Computed values

When the N-N pair (interstitial N) in Mo [Im-3m] (108-site supercell, 2.49 Å apart, sharing 1 host neighbour, each N beside 4 Mo) is calculated with r2SCAN, the V_rel(pair) − ΣV_rel(isolated defects) is -0.1 Å^3, the largest displacement among the host lattice atoms is 0.50 angstrom, the partial charge on nitrogen from Bader analysis is -1.47 e and the d_min(N-Mo) is 1.92 angstrom. We ran r2SCAN on the Al-S pair (Al on Ru's site and S on Ru's site) in Ru [P63/mmc] (96-site supercell, 3.08 Å apart, on lattice sites 2.65 Å apart, sharing 2 host neighbours) and found that its V_rel(pair) − ΣV_rel(isolated defects) is 0.1 Å^3, its largest displacement among the host lattice atoms is 0.07 angstrom, its partial charge on aluminum from Bader analysis is 1.94 e, its d_min(Al-Ru) is 2.66 angstrom, its off-center displacement of Al is 0.03 angstrom and its partial charge on sulfur from Bader analysis is -0.55 e. When the Ti–O complex, with Ti substituting for Al and O sitting off-center in the Ni vacancy, in NiAl [Pm-3m, #221] (CsCl type structure, 108-site supercell, 4.50 Å apart, on lattice sites 4.75 Å apart, sharing no host neighbours, O beside 4 Al and 1 Ni) is calculated with r2SCAN, the V_rel(pair) − ΣV_rel(isolated defects) is 0.1 Å^3, the largest displacement among the host lattice atoms is 0.29 angstrom, the partial charge on titanium from Bader analysis is 1.38 e, the d_min(Ti-Ni) is 2.45 angstrom, the off-center displacement of Ti is 0.02 angstrom and the partial charge on oxygen from Bader analysis is -1.72 e. When the Zn_Cu–F_Cu defect pair in Cu [Fm-3m, #225] (108-site supercell, 2.64 Å apart, on lattice sites 2.53 Å apart, sharing 2 host neighbours) is calculated with r2SCAN, the V_rel(pair) − ΣV_rel(isolated defects) is 0.0 Å^3, the largest displacement among the host lattice atoms is 0.07 angstrom, the partial charge on zinc from Bader analysis is 0.32 e, the d_min(Zn-Cu) is 2.53 angstrom, the off-center displacement of Zn is 0.01 angstrom and the partial charge on fluorine from Bader analysis is -0.76 e.